{"formula": "half-Heusler NiSnTi", "xc": "rev-vdW-DF2", "ΔE_f [eV/atom]": -0.6}
{"formula": "tetragonal Cu₂Rb₂S₄Ti", "sg": "P4₂/mcm", "xc": "PBE", "ΔE_f [eV/atom]": -1.1}